First-principles data

| compound | symmetry | case | method | N↑ − N↓ summed over all C atoms [electrons] | N↑ − N↓ summed over all Mo atoms [electrons] | N↑ − N↓ summed over all Si atoms [electrons] |
|---|---|---|---|---|---|---|
| 4H-SiC | P63mc | Mo on Si's site, 4H polytype, charge +1, spin 1/2, on the quasi-cubic site of Si, about Cs symmetry | r²SCAN on HSE06 geometries | 0.09 | 0.77 | 0.14 |